Calculated properties

triclinic barium divanadate (Ba₂V₂O₇) (space group P1̄) | DFT (r2SCAN) | strongest infrared line wavenumber 727 cm-1 | integrated molar absorption coefficient of the strongest IR band 1365 km/mol | total IR intensity 7217 km/mol | ωLO,max 954 cm-1
Cu4TiSe4 (space group I-42m) | DFT (r2SCAN) | strongest infrared line wavenumber 331 cm-1 | integrated molar absorption coefficient of the strongest IR band 341 km/mol | total IR intensity 642 km/mol | ωLO,max 339 cm-1
tetragonal CsBrF (space group I4/mmm) | r2SCAN+rVV10 and r2SCAN | strongest infrared line wavenumber 139 cm-1 | integrated molar absorption coefficient of the strongest IR band 418 km/mol | total IR intensity 578 km/mol | ωLO,max 287 cm-1
orthorhombic TiZrCuO₅ (space group P2₁2₁2₁) | r2SCAN and HSE06 | strongest infrared line wavenumber 575 cm-1 | integrated molar absorption coefficient of the strongest IR band 1437 km/mol | total IR intensity 10173 km/mol | ωLO,max 830 cm-1
Sr6InCr(BO3)6 (space group R-3) | r2SCAN+U and HSE06 | strongest infrared line wavenumber 1195 cm-1 | integrated molar absorption coefficient of the strongest IR band 7711 km/mol | total IR intensity 24127 km/mol | ωLO,max 1352 cm-1
orthorhombic sodium tantalum oxide (space group Pnma) | DFT (r2SCAN) | strongest infrared line wavenumber 81 cm-1 | integrated molar absorption coefficient of the strongest IR band 1600 km/mol | total IR intensity 8988 km/mol | ωLO,max 843 cm-1
tetragonal ZnSrAsF (space group P4/nmm) | DFT (r2SCAN) | strongest infrared line wavenumber 150 cm-1 | integrated molar absorption coefficient of the strongest IR band 465 km/mol | total IR intensity 1259 km/mol | ωLO,max 373 cm-1
CrVF6 (space group R-3) | r2SCAN+U and HSE06 | strongest infrared line wavenumber 519 cm-1 | integrated molar absorption coefficient of the strongest IR band 1825 km/mol | total IR intensity 3441 km/mol | ωLO,max 706 cm-1
KSn(SO4)F (space group P-1) | DFT (r2SCAN) | strongest infrared line wavenumber 1049 cm-1 | integrated molar absorption coefficient of the strongest IR band 1351 km/mol | total IR intensity 4704 km/mol | ωLO,max 1219 cm-1
hexagonal LiAsF₆·3H₂O (space group P6₃mc) | r2SCAN+rVV10 and r2SCAN | strongest infrared line wavenumber 428 cm-1 | integrated molar absorption coefficient of the strongest IR band 1145 km/mol | total IR intensity 6084 km/mol | ωLO,max 3809 cm-1
monoclinic CoCuTeO₆ (space group Pc) | r2SCAN+U and HSE06 | strongest infrared line wavenumber 550 cm-1 | integrated molar absorption coefficient of the strongest IR band 1345 km/mol | total IR intensity 6263 km/mol | ωLO,max 759 cm-1
type-a potassium copper trifluoride | r2SCAN and HSE06 | strongest infrared line wavenumber 492 cm-1 | integrated molar absorption coefficient of the strongest IR band 338 km/mol | total IR intensity 983 km/mol | ωLO,max 565 cm-1
thiospinel Cr₄FeCuS₈ | r2SCAN+U and HSE06 | strongest infrared line wavenumber 341 cm-1 | integrated molar absorption coefficient of the strongest IR band 1908 km/mol | total IR intensity 4362 km/mol | ωLO,max 381 cm-1
triclinic MgAl₂(PO₄)₂(OH)₂·8H₂O (space group P1̄) | DFT (r2SCAN) | strongest infrared line wavenumber 3047 cm-1 | integrated molar absorption coefficient of the strongest IR band 5705 km/mol | total IR intensity 37993 km/mol | ωLO,max 3750 cm-1
orthorhombic NiAgF₃ (space group Cmcm) | r2SCAN+U and HSE06 | strongest infrared line wavenumber 343 cm-1 | integrated molar absorption coefficient of the strongest IR band 264 km/mol | total IR intensity 974 km/mol | ωLO,max 534 cm-1
monoclinic InNaP₂O₇ (space group P2₁/c) | DFT (r2SCAN) | strongest infrared line wavenumber 1112 cm-1 | integrated molar absorption coefficient of the strongest IR band 1392 km/mol | total IR intensity 7226 km/mol | ωLO,max 1268 cm-1